Computed values

DFT (r2SCAN) gives ZnGa$_2$SiN$_4$ (#121) a shear modulus μ of 120 GPa and a Young modulus of 301 GPa.
r2SCAN+U gives Na$_2$PbNiO$_4$ (#13) a shear modulus μ of 61 GPa and a Young modulus of 154 GPa.